At the DFT-r2SCAN level, PdSnSb (space group P21/c) shows a R(450 nm) of 61 %, a R(550 nm) of 59 %, a R(633 nm) of 60 % and a R(650 nm) of 61 %.